First-principles data

| Crystal | Case | Functional | Remark | Result |
|---|---|---|---|---|
| one Mn atom on free-standing monolayer 1H-MoTe2 with one Mo vacancy | - | rev-vdW-DF2 on r2SCAN+rVV10 geometries | not checked against measurements; a trap on the path costs more to leave; leaving the opening costs more | ΔE‡ for passage through the sheet, relative to the landing site 0.43 eV |
| the gas-phase dissociative electron attachment e⁻ + NbOBr3 → NbBr3 + O⁻ | - | B2GP-PLYP-D3(BJ)//ωB97X-D3(BJ) | not checked against measurements | thermochemical onset at 0 K 6.41 eV |
| bare Ru(0001) | ordered monolayer of the thiol C11H22S (R-SH → RS* + ½ H2, R = undec-10-enyl), 4.54 molecules per nm², 2 per cell | r2SCAN+rVV10 on rev-vdW-DF2 geometries | not checked against measurements | per-molecule reaction energy ΔEr (from the uncoated surface and gaseous reactant, ΔEr < 0 favorable) -3.20 eV; Φ_bare 5.16 eV |
| decomposition of the RhCl adsorbate to Rh and Cl adatoms on rhodium (111) | - | optB88-vdW//rev-vdW-DF2 | the same calculation in rev-vdW-DF2 missed its lab check | ETS − EIS, with the adsorbed reactant as initial state 0.26 eV |
| wurtzite Al0.83Sc0.17N with Gd on 12.5% of the cation sites | stress-free, one quasi-random Al34Sc8Gd6N48 cell, uniform polarization reversal through the layered hexagonal structure | LDA | - | spontaneous polarization Ps (half the switched charge along c) 111.5 μC/cm2 |
| Ta at the Mo(110)/TiN(111) coincidence interface with Ti-terminated TiN | areal solute density 1/0.98 nm⁻², commensurate 14:13 surface cells, θ = 0.8°, ε(TiN) = 0.2%, -2.7% | GGA-PBEsol | the same calculation in r2SCAN missed its lab check; an idealized interface, with no sites tried inside the TiN | Rice-Wang ΔW_sep per solute, solute retained on the cleaved TiN surface (< 0 embrittling) 2.75 eV |
| reaction Ni(Me-amd)* → Ni* + Me-amd* on Al/Ni-terminated NiAl(110) precovered with 12.8 Al per nm² | 0.94 nm² cell, Me-amd: N,N'-dimethylacetamidinate | RPBE//rev-vdW-DF2 | this method puts whole depositions too far uphill | ΔE_rxn (species adsorbed separately) 0.22 eV |
| Ir at an Mo site in a-Mo₂C | unweighted average over sites | r²SCAN | not checked against measurements; a learned potential made the glass; some hops differ from the host atom's; sites were chosen for an easy hop of the host's atom | binding energy of the solute–V_Mo pair at neighbouring sites (positive = bound) 0.21 eV; vacancy-mechanism activation energy referenced to Mo self-diffusion, ΔEm − Eb with Eb positive for attraction -0.26 eV |